formula & symmetry & functional & volume [Å³/atom] \\
\hline
HfZrO & P3m1 & DFT-r2SCAN & 16 \\